Calculated properties

| compound | system | theory | remark | forward H/D kinetic isotope effect at 125 °C | forward H/D kinetic isotope effect at 400 °C | factor by which the reverse reaction is faster with hydrogen than with deuterium at 125 °C | factor by which the reverse reaction is faster with hydrogen than with deuterium at 400 °C |
|---|---|---|---|---|---|---|---|
| regular O atom near the interface of SiO2 on Si0.5Ge0.5(001) strained to Si | 0.1 Å into the Si0.5Ge0.5 from interface 2, total charge +1, reaction: H in a bond of the channel → H on the interface's O | r2SCAN + harmonic transition-state theory | one path at one site in one model; more than one step, with one saddle converged; only H's modes are counted; no tunnelling; not checked against measurements | 2.6 | 1.8 | 5.9 | 2.8 |
| O vacancy near the interface of SiO₂ on 4H-SiC, polar (0001)/(000-1) faces | 3.1 Å into the amorphous SiO2 from interface 1, the Si face, (0001), of 4H-SiC against SiO2, total charge +1, reaction: Si-H-Si → Si-Si + H on a nearby anion | r2SCAN + harmonic transition-state theory | one path at one site in one model; only H's modes are counted; no tunnelling; not checked against measurements | 1.8 | 1.6 | 3.1 | 2.1 |